1. SiSH2 [P4/mmm]: SCAN mean atomic volume 12.1 Å³ per atom
2. GeSi2O6 [C222]: DFT-PBE mean atomic volume 14.9 Å³ per atom
3. B2CS [R3m], at 3 GPa: DFT (LDA) mean atomic volume 8.7 Å³ per atom
4. RbCu2FeF6 [Fm-3m]: PBE+U mean atomic volume 18.1 Å³ per atom